DFT results

1. Al3GaTe3Se (space group Immm, #71): DFT-PBEsol density of states within about 0.4 eV of the Fermi level 0.368 states/eV per atom
2. cubic In2Ge2O7: HSE06@PBE computed widest gap near the Fermi level 3.088 eV, computed gap between filled and empty levels 3.088 eV [lab value: In2Ge2O7 (C2/m): band gap 4.43 eV]
3. CoNi2PdSi8 (space group Pmm2, #25): SevenNet-0 (machine-learned potential) bulk modulus 148 GPa
4. Ni(111) surface, t_film = 4.0 Å: ADP (force field) surface energy 1.91 J/m2 [lab value: Ni (Fm-3m): mean surface energy 2.28 J/m² (crystal-vapor)]
5. Cu3O4 (space group Fd-3m, #227): DFT-PBE volume 10.4 Å³/atom
6. ordered Mg0.5Zn0.5O(11-20) surface (space group P3m1, #156), t_film = 9.9 Å: DFT-PBE electron affinity 3.73 eV
7. La2Ni2I (space group P-6m2, #187): DFT-PBEsol volume 24.8 Å³/atom
8. Ti3MoAl8 (space group Imm2, #44), neutral boron interstitial defect (B_i), supercell size: 24 atoms, reference: pure elements: DFT-PBEsol formation energy 0.48 eV
9. Ta2NbCr3N6 (space group P31m): SCAN computed band gap 0.00 eV
10. Sr2Hf2Pb2Bi (space group Cc, #9): PET-OMAD-S (machine-learned potential) formation energy -0.28 eV/atom
11. PtNiGe2 (space group P21/m), (010) surface, 7.2 Å film: DFT-PBE (remark: doubtful: it includes the strain energy of another functional's geometry) surface energy 1.27 J/m2
12. ordered Si0.5Ge0.5 (space group R-3m, #166): HSE06@PBE computed widest gap near the Fermi level 1.041 eV, computed gap between filled and empty levels 1.041 eV [lab value: Si0.5Ge0.5 (alloy, amorphous): optical gap 1.43 eV (film, hydrogenated a-Si,Ge:H, about 50 at.% Ge, magnetron sputtered, Tauc plot)]